Simulation summary

Formula & Symmetry & System & Theory & Remark & Result & measured \\
\hline
ScIn$_{3}$O$_{6}$ & R3, rhombohedral & - & PBEsol & - & calculated band gap 2.11 eV & - \\
WSiC$_{2}$ & P6$_{3}$mc, hexagonal & - & PW91 & doubtful: it includes the strain energy of another functional's geometry & energy of formation 0.29 eV per atom & - \\
ordered Zr$_{0.4}$Ti$_{0.6}$N & C2/m, monoclinic & neutral Zr vacancy defect, 30-atom supercell & PBE & - & density of states within about 0.4 eV of the Fermi level 0.323 states/eV per atom & - \\
PbCO$_{3}$ & - & (010) film, ≈8-Å-thick layer & HSE06@PBE & - & calculated smallest direct gap 5.123 eV & - \\
Ir2Pd3 & Immm & - & PET-OMat-S (machine-learned potential) & without LO-TO splitting & top optical phonon 202 cm⁻¹ & - \\
α-Bi$_{2}$Pd & - & - & r2SCAN & - & density of states within about 0.2 eV of the Fermi level 0.347 states/eV per atom & - \\
YSc$_{2}$Al$_{3}$N$_{6}$ & Cm, monoclinic & - & r2SCAN & - & mean electron mass 0.54 electron masses & - \\
BaPbSSe & R3m & neutral Se vacancy, 28-atom cell & PBE & - & mean outward shift of the defect site's first shell of neighbours -0.087 Å; largest shift of a host atom 0.374 Å & - \\
PtPdSi & F$\bar{4}$3m, cubic & neutral Pd-on-Pt antisite, relative to the pure elements, supercell of 24 atoms & PET-OMAD-S (machine-learned potential) & - & defect formation energy 0.13 eV & - \\
Ge2SbGaTe2Se3 & P3m1 & - & rVV10 & doubtful: the cell and its end members may not have kept one structure & energy of mixing from Ge2SbGaTe5 and Ge2SbGaSe5 in the P3m1 structure 14.23 meV/atom & - \\
MoSeTe & P-3m1 & sheet, 3 layers & LDA & - & calculated smallest direct gap 1.253 eV & - \\
(11$\bar{2}$0)-oriented hcp Al surface & - & 5.7 Å thick layer & PBEsol & - & work function 4.11 eV & Al (fcc, Fm-3m): work function = 4.08 eV \\
ordered InSe$_{0.5}$S$_{0.5}$ & Cm, monoclinic & - & SevenNet-l3i5+D3(BJ) (machine-learned potential) & - & volume 28.2 Å³ per atom & - \\
(1 1 0)-oriented Li$_{3}$Sb surface & Fm$\bar{3}$m, cubic & 6.9 Å thick layer & MACE-MPA-0 (machine-learned potential) & - & surface energy 0.59 J/m² & - \\
(11$\bar{2}$0)-oriented MnZnOS surface & P3m1, trigonal & 5.5 Å thick layer & PBE & - & net moment 1.25 μB per atom & - \\
pyrite FeS$_{2}$ & - & substitutional Co impurity at the Fe site, substitution level 1/8 & MACE-MPA-0 (machine-learned potential) & - & substitution energy 0.31 eV & - \\
ordered Ge$_{0.6}$Si$_{0.4}$ & P1, triclinic & substitutional Sb impurity at the Ge site (site 2 of 6), substitution level 1/18 & r2SCAN & doubtful: it includes the strain energy of another functional's geometry & substitution energy 1.07 eV & - \\
L11 NiCu & - & - & optB88-vdW & - & mean Fermi velocity 3.574 10⁵ m/s & - \\
Ge & Ia$\bar{3}$, cubic & As at a substitutional site, substitution level 1/32 & PBEsol & - & density of states within about 0.4 eV of the Fermi level 0.279 states/eV per atom & - \\
HfZrS$_{2}$Te$_{2}$ & - & neutral Zr-on-Hf antisite in a sheet, 36-atom supercell & PBE & - & calculated gap between filled and empty levels 0.000 eV; calculated widest gap near the Fermi level 0.260 eV & - \\
Sc$_{2}$TaNbO$_{8}$ & P2, monoclinic & - & PBE & - & shear modulus (Hill average) 67.84 GPa; Young's modulus (Hill average) 179.8 GPa; highest zone-centre vibration of the computed cell 794.2 cm⁻¹; energy of mixing from ScTaO4 and ScNbO4 in the P2/c structure -0.003 meV/atom; Poisson's ratio (Hill average) 0.325; longitudinal speed of sound in a polycrystal 6.771 km/s & - \\
(1 0 0)-oriented CoPtGeSi surface & P2$_{1}$, monoclinic & 4.8 Å thick layer & PBE & - & work function 4.76 eV & - \\
tetragonal Na3PS4 & P-421c & - & PBEsol & - & mean electronic relative permittivity 4.314; long-wavelength refractive index (mean over directions) 2.077; birefringence (extraordinary less ordinary index) -0.010 & - \\
(0 1 0)-oriented ordered Ge$_{0.5}$Sn$_{0.5}$O$_{2}$ surface & Cmmm, orthorhombic & 10.0 Å thick layer & r2SCAN & - & surface energy 1.38 J/m² & - \\